Calculated properties

Calculations on Bi2AcO4I [P4/mmm] with DD-r²SCANH with spin-orbit coupling yield a DD-r²SCANH E$_{g}$(min. direct) − E$_{g}$(fundamental) of 0.18 eV.
Calculations on ZnTe, doped with 10^19.3 cm⁻³ As, grown at 1000 °C with anion share 0.2 and 10^0 bar of hydrogen with HSE (33% exact exchange) with PBEsol spin-orbit shift yield an acceptor transition level relative to the VBM of 0.0481 eV.
Calculations on Mo4ZnB4 [P-4m2] with DFT (r2SCAN) yield an average volume per atom of 10.7 Å^3/atom.
With r²SCAN+rVV10, we obtain for cubic pyrochlore Cd$_{2}$Nb$_{2}$O$_{7}$ a formation energy from the elements of -2.39 eV atom⁻¹.